Computed values

A P dopant on an O site (next to 2 Ti) in O6 Ti1 Y3 [No. 189] (8.33% P-doped) was studied in PBEsol, where its density of states N(E) averaged over approximately EF ± 0.4 eV equals 0.370 states/eV per atom, its spin polarization P close to the Fermi level equals 23.56 %, its total spin moment per cell equals 0.643 Bohr magnetons and its highest spin moment of any atom equals 0.241 Bohr magnetons.
A Te dopant on an As site (site 3 of 3) in ordered AlP₀.₄As₀.₆ [No. 8] (site fraction 1/9) was studied in PW91 (remark: doubtful: it includes the strain energy of another functional's geometry), where its substitutional energy equals 1.36 eV.
A Pt dopant on a Co site in Co1 Ni1 Si4 [No. 59] (site fraction 1/4) was studied in LAK, where its density of states N(E) averaged over approximately EF ± 0.4 eV equals 0.149 states/eV per atom.
Within PET-MAD-S 1.6 (machine-learned potential), the (010) facet of ordered In₀.₇₅Al₀.₂₅As [No. 8] (10.5 Å thin film) is found to have a surface formation energy of 0.62 J m-2.